Calculated properties

crystal	space group	case	method	surface energy per unit area [J m⁻²]
Y$_{2}$Au$_{2}$In intermetallic	P4/mbm, no. 127	(111) surface plane	DFT (r2SCAN)	1.15
Ca2Si2AsP3	C2	(30-1) surface	DFT (r2SCAN)	0.73
titanium tantalum carbide (TiTa$_{2}$C$_{3}$)	Immm, no. 71	(103) surface plane	DFT (r2SCAN)	1.79
barium copper arsenide (Ba$_{3}$Cu$_{4}$As$_{4}$)	C2/m, no. 12	(80$\bar{1}$) surface plane	DFT (r2SCAN)	0.69